The (110) surface of NiCoAl (F-43m) (7.8 Å film) was studied in MEAM (force field), where its surface formation energy equals 1.03 J m-2.

Within revPBE+D3(BJ), Ge3C(11-20) surface (P3m1) (9.0 Å slab) (remark: doubtful: it includes the strain energy of another functional's geometry) is found to have a surface formation energy of 0.73 J m-2.

rock-salt magnesia(110) surface (11.9 Å slab) was studied in DFT-PBE, where its surface formation energy equals 2.14 J m-2. As measured, MgO (Fm-3m) has a mean surface energy of 1 J/m² (298 K, in vacuum).

Within DFT-r2SCAN, the (010) surface of Pd2SiGe (Pmc21) (6.2 Å film) is found to have a surface formation energy of 1.61 J m-2.

rock-salt rubidium hydride(001) surface (11.9 Å slab) was studied in DFT-PBEsol, where its surface formation energy equals 0.13 J m-2.

Mg2ZnO3(001) surface (I4/mmm) (12.7 Å slab) was studied in DFT-PBEsol, where its surface formation energy equals 0.96 J m-2.

A (110)-oriented surface of TaTe4 (tantalum tetratelluride) (P4/mcc) (9.4 Å slab) was studied in DFT-PBEsol (remark: doubtful: it includes the strain energy of another functional's geometry), where its surface formation energy equals 0.21 J m-2.

chalcopyrite silver indium diselenide(110) surface (I-42d) (6.4 Å slab) was studied in PET-MAD-S 1.6 (machine-learned potential), where its surface formation energy equals 0.35 J m-2.

RuAl2(100) surface (I4/mmm) (12.5 Å slab) was studied in DFT-PBEsol, where its surface formation energy equals 2.71 J m-2.

The (001) surface of TiAu2 (I4/mmm) (4.2 Å film) was studied in WC (remark: doubtful: it includes the strain energy of another functional's geometry), where its surface formation energy equals 1.68 J m-2.

The (11-20) surface of InGaSb2 (P3m1) (6.8 Å film) was studied in DFT-PBE, where its surface formation energy equals 0.33 J m-2.

BaNi2P2(101) surface (I4/mmm) (7.5 Å slab) was studied in DFT-PBE, where its surface formation energy equals 0.73 J m-2.

alpha-lithium metaaluminate(11-20) surface (5.7 Å slab) was studied in DFT-PBE, where its surface formation energy equals 1.90 J m-2.

Within DFT-PBEsol, InGaN2(010) surface (R-3m) (9.5 Å slab) (remark: doubtful: it includes the strain energy of another functional's geometry) is found to have a surface formation energy of 1.62 J m-2.

The (100) surface of Tl2FeGeTe4 (I-42m) (12.3 Å film) was studied in SevenNet-l3i5 (machine-learned potential), where its surface formation energy equals 0.09 J m-2.

L21 NbRu2Al(110) surface (6.6 Å slab) was studied in PW91 (remark: doubtful: it includes the strain energy of another functional's geometry), where its surface formation energy equals 2.47 J m-2.